Calculated properties

gas-phase dissociation WF5(NHtBu) → WF4(NHtBu) + F
functional: ωB97M-V//ωB97X-D3(BJ)
remark: not checked against measurements
bond dissociation energy at 0 K: 4.26 eV

SiF + H channel of gas-phase SiHF dissociation
functional: PBE0-D3(BJ)//ωB97X-D3(BJ)
remark: not checked against measurements
bond dissociation energy at 0 K: 2.98 eV

gas-phase dissociation Ti(NMe2)2(OH)2 → Ti(NMe2)(OH)2 + NMe2
functional: B2GP-PLYP-D3(BJ)//ωB97X-D3(BJ)
remark: not checked against measurements
bond dissociation energy at 0 K: 3.25 eV

AlFCl + H channel of gas-phase AlHFCl dissociation
functional: B2GP-PLYP-D3(BJ)//ωB97X-D3(BJ)
remark: not checked against measurements
bond dissociation energy at 0 K: 3.52 eV

gas-phase dissociation Te(SiMe3)Cl → Te(SiMe3) + Cl
functional: ωB97M-V//ωB97X-D3(BJ)
remark: not checked against measurements
bond dissociation energy at 0 K: 2.59 eV

reaction BH2(OH2)(g) → BH2(g) + H2O(g)
functional: CCSD(T)//ωB97X-D3(BJ)
remark: not checked against measurements; the neutral has a lower form
bond dissociation energy at 0 K: 0.53 eV

gas-phase dissociation Nb(OMe)3 → Nb(OMe)2 + OCH3
functional: PBE0-D3(BJ)//ωB97X-D3(BJ)
remark: not checked against measurements
bond dissociation energy at 0 K: 3.76 eV

SiCl2Br + I channel of gas-phase SiCl2BrI dissociation
functional: B2GP-PLYP-D3(BJ)//ωB97X-D3(BJ)
remark: not checked against measurements
bond dissociation energy at 0 K: 3.03 eV

NbFCl + Cl channel of gas-phase NbFCl2 dissociation
functional: ωB97M-V//ωB97X-D3(BJ)
remark: not checked against measurements
bond dissociation energy at 0 K: 4.44 eV

NBr2 + Br channel of gas-phase NBr3 dissociation
functional: ωB97M-V//ωB97X-D3(BJ)
remark: not checked against measurements
bond dissociation energy at 0 K: 1.11 eV

gas-phase dissociation Zr(OMe)4(OH2) → Zr(OMe)4 + H2O
functional: ωB97M-V//ωB97X-D3(BJ)
remark: not checked against measurements
bond dissociation energy at 0 K: 0.39 eV

the gas-phase dissociation SbOCl → SbO + Cl
functional: CCSD(T)//ωB97X-D3(BJ)
remark: not checked against measurements
bond dissociation energy at 0 K: 3.38 eV

gas-phase dissociation Nb(NtBu)F2 → Nb(NtBu)F + F
functional: ωB97M-V//ωB97X-D3(BJ)
remark: not checked against measurements
bond dissociation energy at 0 K: 6.45 eV

the gas-phase dissociation Ir(C5Me5)(C2H4)2 → Ir(C5Me5)(C2H4) + C2H4
functional: r2SCAN-D4//ωB97X-D3(BJ)
remark: not checked against measurements
bond dissociation energy at 0 K: 2.09 eV

the gas-phase dissociation SeH(NMe2) → Se(NMe2) + H
functional: PBE0-D3(BJ)//ωB97X-D3(BJ)
remark: not checked against measurements
bond dissociation energy at 0 K: 2.61 eV

gas-phase dissociation ZrCl4(NHMe2) → ZrCl4 + HNMe2
functional: B2GP-PLYP-D3(BJ)//ωB97X-D3(BJ)
remark: not checked against measurements
bond dissociation energy at 0 K: 1.17 eV

gas-phase dissociation NsBu2 → CH3CHNCH(CH3)CH2CH3 + C2H5, parent molecule: di-sec-butylaminyl radical
functional: PBE0-D3(BJ)//ωB97X-D3(BJ)
remark: not checked against measurements
bond dissociation energy at 0 K: 0.83 eV

reaction AlCl2(OH2)(g) → AlCl2(g) + H2O(g)
functional: PBE0-D3(BJ)//ωB97X-D3(BJ)
remark: not checked against measurements
bond dissociation energy at 0 K: 0.82 eV

the gas-phase dissociation HfCpF3 → HfCpF2 + F
functional: PBE0-D3(BJ)//ωB97X-D3(BJ)
remark: not checked against measurements
bond dissociation energy at 0 K: 6.57 eV

gas-phase dissociation ZrF2(NMe2) → ZrF2 + NMe2
functional: B2GP-PLYP-D3(BJ)//ωB97X-D3(BJ)
remark: not checked against measurements; a ground state's spin is unsure
bond dissociation energy at 0 K: 4.25 eV

reaction Ta(OH)3(g) → Ta(OH)2(g) + OH(g)
functional: ωB97M-V//ωB97X-D3(BJ)
remark: not checked against measurements; a ground state's spin is unsure
bond dissociation energy at 0 K: 5.22 eV

gas-phase dissociation RhMe(CO)3 → Rh(CO)3 + CH3
functional: r2SCAN-D4//ωB97X-D3(BJ)
remark: not checked against measurements
bond dissociation energy at 0 K: 2.20 eV

the gas-phase dissociation SiMe(NCO) → SiMe + NCO
functional: B2GP-PLYP-D3(BJ)//ωB97X-D3(BJ)
remark: not checked against measurements
bond dissociation energy at 0 K: 4.91 eV

the gas-phase dissociation CF3CH2OCF2CHF2 → CHF2CFOCH2CF3 + F, parent molecule: 1,1,2,2-tetrafluoroethyl 2,2,2-trifluoroethyl ether
functional: r2SCAN-D4//ωB97X-D3(BJ)
remark: not checked against measurements
bond dissociation energy at 0 K: 5.09 eV